Simulation summary

Within r2SCAN+U, Fe₂AlO₄ (space group C2/c) is found to have an atomic volume of 10.3 Å3/atom. Ga₃ZrO₆ (space group P2₁/c) was studied in r²SCAN, where its net magnetic moment μ equals 0.00 μ_B/atom. Within r²SCAN, monoclinic cupric fluoride is found to have a formation energy of -1.83 eV per atom. In experiments on it, the formation enthalpy is -538.9 kJ/mol (monoclinic, 298 K). Within r²SCAN, LiSi₂N₃(100) (space group Imm2) is found to have an ionisation energy of 6.41 eV. Within a photovoltaic cell's simulation (drift-diffusion, with HSE06's gap and AMSET on r2SCAN's bands), TlPb₂SbO₄ (space group Pmn2₁) (light: 405, lifetime: 1, gap: HSE06, bands: semilocal) is found to have a laser power converter efficiency at a wavelength of 405 nm of 50.8 %, an open-circuit photovoltage under laser excitation at 405 nm of 2.20 V, a short-circuit current per unit incident power under 405 nm laser illumination of 291 mA/W and a fill factor (FF) under a 405 nm laser of 79 %. BaSb₂Te₄(001) (space group P2₁/c) was studied in r²SCAN, where its surface energy σ equals 0.26 J m⁻². SrWBS₅ (space group Pc) was studied in r²SCAN, where its density equals 4.10 g/cm^3, its E_compound − E_competing phases equals 138 meV per atom and its energy of cohesion equals 4.84 eV per atom. Within DD-RSH-CAM, aluminum orthophosphate (space group P4₂/mmc) is found to have a theoretical band gap Eg of 8.73 eV. In experiments on AlPO4 (phase not stated), the optical gap is 8.1 eV. Within r²SCAN, MgB₂C₂ (space group Cmce) is found to have a net magnetic moment μ of 0.00 μ_B/atom. Er(OH)Se (space group P2₁3) was studied in r2SCAN+rVV10, where its density equals 7.28 g/cm^3 and its E_compound − E_competing phases equals 2 meV per atom. Within r2SCAN+rVV10, V₃AlBi (space group I4/mmm) is found to have a net magnetic moment μ of 0.00 μ_B/atom. Within r2SCAN+rVV10, AgAuO₂H₂ (space group P1) is found to have an atomic volume of 11.5 Å3/atom. V₂NiSb₂ (space group P6̄m2) was studied in r²SCAN (remark: not an altermagnet), where its current spin polarization P (maximized over direction) equals 0.00 %, its largest altermagnetic splitting between spin-up and spin-down bands equals 0.00 eV and its average AM spin splitting equals 0.000 eV. Within r2SCAN+Gutzwiller, TiC₆ (space group R3̄m) is found to have a mass enhancement in the Gutzwiller approximation of 1.13. Y₄ZrSi (space group Cmcm) was studied in r²SCAN (remark: the magnetic order is undecided), where its maximum local magnetic moment equals 0.41 Bohr magnetons, its Js equals 0.08 T, its spin polarization ratio at the Fermi energy (absolute value) equals 6 % and its energy advantage of parallel spin alignment over the best alternative arrangement equals -3 meV per magnetic atom. Mg₂NiP₂ (space group Immm) was studied in r2SCAN+rVV10, where its formation energy equals -0.63 eV per atom. Fe₂PdPt (space group P4/mmm) was studied in r²SCAN, where its shear modulus μ equals 81 GPa and its Young's modulus (Y) equals 214 GPa. Within r²SCAN, Li₂MoTe₃ (space group Cmc2₁) is found to have a formation energy of -0.69 eV per atom. GaCrMoTe4 (space group P4/nmm) was studied in r2SCAN+rVV10, where its formation energy equals -0.06 eV per atom. Within r²SCAN, Co₃Ge (space group Immm) is found to have a density of 9.01 g/cm^3, an E_compound − E_competing phases of 80 meV per atom, an energy of cohesion of 4.49 eV per atom and a total density of states (TDOS) at EF of 0.76 per eV per atom. Within r²SCAN, Ti₃Zn₂N (space group P4₁32) is found to have a net magnetic moment μ of 0.38 μ_B/atom. Within r²SCAN, K₃Mg₃Mn₂Zn₇P₉ (space group P3m1) is found to have a bulk modulus K of 52 GPa. Bi2O3 (space group P42) was studied in r2SCANh, where its net magnetic moment μ equals 0.00 μ_B/atom. Mn3TeCl10 (space group Pnn2) was studied in HSE, where its theoretical band gap Eg equals 2.73 eV. ScMg2Si2 (space group P-1) was studied in r²SCAN, where its net magnetic moment μ equals 0.00 μ_B/atom. La₄Mn₃AlSi₄B₁₂ (space group C222) (double counting: fixed, kelvin: 600) was studied in r2SCAN+DMFT at 600 K with a fixed double counting, paramagnetic, where its band gap of the paramagnetic state from DMFT equals 0.0 eV, its largest long-time local moment (z component, paramagnetic DMFT) equals 2.62 Bohr magnetons and its maximum root-mean-square z component of the instantaneous local moment in DMFT equals 3.01 Bohr magnetons. Within r2SCAN+rVV10, the (110) surface of In2GePo (space group I-42d) is found to have an ionisation energy of 4.64 eV. Ti₂TaVN₆ (space group P4̄m2) was studied in r²SCAN, where its maximum local magnetic moment equals 1.42 Bohr magnetons, its Js equals 0.00 T, its spin polarization ratio at the Fermi energy (absolute value) equals 0.00 % and its energy advantage of parallel spin alignment over the best alternative arrangement equals -100 meV per magnetic atom. Within HSE, CaMgSe₂ (space group R3̄m) is found to have a theoretical band gap Eg of 3.33 eV. Within r2SCAN+rVV10, Sc₃AsO₆ (space group P2₁/m) is found to have a density of 3.70 g/cm^3, an E_compound − E_competing phases of 57 meV per atom and an energy of cohesion of 6.49 eV per atom. Within r²SCAN, Nd₃Tb₃CrBiTe (space group P6̄) is found to have a formation energy of -0.65 eV per atom. Within r²SCAN, LaScHfO₅ (space group Pnma) is found to have a net magnetic moment μ of 0.00 μ_B/atom.